{"formula": "tricarbonyl(1,3-cyclohexadiene)ruthenium adsorbed on bare Cu2O(111)", "case": "coverage 0.81 per nm², reacted: split into RuC3O3 (on Cu and O) and C6H8 (on Cu), 4 Ru-C bonds opened", "xc": "rev-vdW-DF2//r2SCAN+rVV10", "remark": "not checked against measurements; other products may be lower", "reactive adsorption energy from the gas (negative if exothermic) [eV]": -1.42}
{"formula": "Si2Cl6 on clean Si0.5Ge0.5(100)-p(2×2) with buckled dimers", "case": "coverage 0.82 per nm², reacted: split into Si2Cl5 (on Ge) and Cl (on Si), 1 Si-Cl bond opened", "xc": "RPBE-D3//r2SCAN+rVV10", "remark": "the same calculation in r2SCAN+rVV10 missed its lab check; one random arrangement of the alloy; other products may be lower", "reactive adsorption energy from the gas (negative if exothermic) [eV]": -2.04}
{"formula": "W(NtBu)2(NMe2)2 adsorbed on bare rutile TiO2(110)", "case": "coverage 0.65 per nm², reacted: split into WC10H24N3 (on O and Ti) and C2H6N (on Ti), 1 W-N bond opened", "xc": "ωB97M-V//r2SCAN+rVV10", "remark": "not checked against measurements; depends on the slab's thickness; other products may be lower", "reactive adsorption energy from the gas (negative if exothermic) [eV]": -3.01}
{"formula": "HCOOH on a GaN(0001) slab with NH2 on three out of four top Ga atoms and NH3 on the others", "case": "coverage 0.95 per nm², reacted: split into CHO2 (unbound) and H (on N), 1 O-H bond opened", "xc": "rev-vdW-DF2//r2SCAN+rVV10", "remark": "not checked against measurements; the slab has an unscreened polarization field; other products may be lower", "reactive adsorption energy from the gas (negative if exothermic) [eV]": -0.78}
{"formula": "OH adsorbed on AlN(10-10), with one OH on each top Al and one H on each top N", "case": "coverage 1.08 per nm², reacted: OH2 (with H from the surface, unbound)", "xc": "ωB97M-V//r2SCAN+rVV10", "remark": "not checked against measurements; the surface is metastable, as it has a lower form; other products may be lower", "reactive adsorption energy from the gas (negative if exothermic) [eV]": -0.85}
{"formula": "acetylacetone (enol) adsorbed on hydroxylated monoclinic ZrO2(001), with 7.5 bridging OH per nm²", "case": "coverage 0.93 per nm², reacted: split into C5H7O2 (on Zr) and H (on O), 1 O-H bond opened", "xc": "rev-vdW-DF2//r2SCAN+rVV10", "remark": "not checked against measurements; other products may be lower", "reactive adsorption energy from the gas (negative if exothermic) [eV]": -1.06}
{"formula": "SiH2(NEt2)2 adsorbed on bare TiN(111), ending in Ti", "case": "coverage 0.68 per nm², reacted: split into SiC8H20N2 (on Ti) and 2 × H (on Ti), 2 Si-H and 1 C-H bonds opened and 1 Si-H bond formed", "xc": "r2SCAN+rVV10", "remark": "this method missed its lab check; the slab's magnetism is unchecked; the slab's magnetism is probably much exaggerated; other products may be lower", "reactive adsorption energy from the gas (negative if exothermic) [eV]": -6.32}